DFT results

RPBE//r2SCAN+rVV10 run on pristine α-Al2O3(0001), reaction Al(Me2amd)* + H(Me2amd)(g) → Al(Me2amd)2* + H* (on O) (Me2amd = N,N'-dimethylacetamidinate) at a top Al atom (originally bonded to 3 O), A = 1.37 nm² per surface cell (remark: not checked against measurements; a state may be metastable) finished: reaction energy ΔE for taking up the ligand = -1.21 eV
HISS run on hafnon (HfSiO4), point defect v_Si, net spin moment: 3 μB for charge +1, 2 μB for charge 0 (remark: the same atoms are lower as another defect; the spin is unsure; such values missed their lab check) finished: ΔE_rel at q = +1, initial geometry q = 0 = 1.73 eV, dimensionless Huang–Rhys coupling constant S for the defect relaxing in charge state +1 from its charge 0 geometry = 52, effective vibrational energy ħΩ of the charge +1 state along the +1/0 configuration coordinate = 29 meV, ΔE_rel at q = 0, initial geometry q = +1 = 1.64 eV, dimensionless Huang–Rhys coupling constant S for the defect relaxing in charge state 0 from its charge +1 geometry = 42, effective vibrational energy ħΩ of the charge 0 state along the +1/0 configuration coordinate = 34 meV
harmonic transition-state theory on RPBE//rev-vdW-DF2 run on *SiH3I → *SiH3 + *I on C54-TiSi2(111) (Si-terminated) (remark: it probably has a faster way to split) finished: log10(k_rev/s⁻¹) at 300 °C, per site at unit coverages = 5.5, log10 of the reaction probability per incident gas molecule at 300 °C = -8.5
harmonic transition-state theory on RPBE//rev-vdW-DF2 run on the reaction O2* → 2 O* on Rh(111) precovered with 3.0 CH2CHCH2 per nm², 1.01 nm² cell (remark: any barrier to entering the layer is left out) finished: log10 of the reactive uptake coefficient at 300 °C, excluding site blocking by the layer = 0.0
DFT (r2SCAN) run on amorphous In-Ga-Zn oxide (In:Ga:Zn = 2:1:3), O atom (bonded to 2 In and 2 Zn; 3.24 Å from the defect) at an O vacancy holding one H (charge +1; as H on metal; the missing O was bonded to 1 In, 2 Ga and 1 Zn; nearest metals Ga at 1.8 Å, Zn at 2.0 Å, Ga at 2.3 Å, In at 2.6 Å and In at 3.3 Å) (remark: such values missed their lab check; a learned potential made the glass) finished: ¹⁷O quadrupolar coupling constant C_Q = -1.83 MHz, quadrupolar asymmetry = 0.30
r2SCAN+rVV10 run on imidazole adsorbed on TiN(111), with a full layer of NH in the places of the next N, associative (non-dissociative) adsorption at 1.08 nm⁻² (remark: an idealized termination) finished: shortest N-H···N hydrogen bond length, from the adsorbate's H to the acceptor = 2.30 Å, largest change in N-H bond length on adsorption = 0.012 Å
PBE0-D3(BJ) run on gas-phase reaction Ge(OtBu)4 + NH3 → Ge(NH2)(OtBu)3 + tBuOH finished: size of the imaginary frequency along the reaction coordinate at the transition state = 924 cm^-1, d_TS(N-H), breaking bond = 1.187 Å, d_TS(Ge-O), breaking bond = 2.121 Å, forming O-H bond length in the transition state = 1.300 Å, forming Ge-N bond length in the transition state = 1.970 Å
ωB97M-V//ωB97X-D3(BJ) run on gas-phase dissociation ZrCp(NMe2)3⁻ → Zr(NMe2)3⁻ + Cp (remark: not checked against measurements; the ion is at best metastable) finished: D(0 K) = 3.94 eV
transition-state theory on HSE06-D3(BJ)//r2SCAN+rVV10 with a CCSD(T) cluster correction run on H-terminated Si(110) except at the reaction site, reaction Si2H6(g) → Si2H5* + H* (dissociative adsorption; Si2H5 goes to the Ge atom and H to the Si atom) at two bonded surface atoms (bare Si and bare Ge), lateral cell area of 1.25 nm² (remark: r2SCAN+rVV10 missed its lab check on barriers) finished: log10 r (r in s⁻¹ per free site), from the gas phase at 1 Torr and 400 °C = 1.1, log10 r (r in s⁻¹ per free site), from the gas phase at 1 Torr and 600 °C = 1.3, log10 r (r in s⁻¹ per free site), from the gas phase at 1 Torr and 800 °C = 1.4, log10 r (r in s⁻¹ per free site), from the gas phase at 1 Torr and 1000 °C = 1.5, log10[k(400 °C)/s⁻¹], starting from the adsorbed state = 8.8, log10[k(600 °C)/s⁻¹], starting from the adsorbed state = 9.6
CCSD(T)//ωB97X-D3(BJ) run on electron-impact ion-pair formation from gas-phase InCl2(OH2) producing InCl2⁻ and H2O⁺ (remark: not checked against measurements) finished: thermodynamic threshold (T = 0 K) = 9.79 eV
r2SCAN+rVV10 run on C2H2 adsorbed on Ru(0001) precovered with 1 ML H in fcc hollows, coverage 0.99 per nm², reacted: C2H3 (with H from the surface, on Ru) (remark: not checked against measurements; other products may be lower) finished: E_ads for reactive adsorption from the gas phase (negative if exothermic) = -1.98 eV
binary-encounter-Bethe (BEB) theory on Hartree-Fock orbitals with an ωB97M-V threshold run on gaseous SnH2(C2H4), name: (ethylene)dihydridotin (remark: not checked against measurements) finished: electron collisional ionisation rate coefficient in a Maxwellian plasma with kT_e = 2 eV = 8.6e-16 m³/s, electron collisional ionisation rate coefficient in a Maxwellian plasma with kT_e = 3 eV = 4.9e-15 m³/s, electron collisional ionisation rate coefficient in a Maxwellian plasma with kT_e = 5 eV = 2.4e-14 m³/s, electron collisional ionisation rate coefficient in a Maxwellian plasma with kT_e = 10 eV = 9.6e-14 m³/s